At the r²SCAN+D3(BJ) level, PdCo₂Ta₄Se₁₂ (space group C2/m, monoclinic) shows a volume per atom of 21.2 Å³/atom.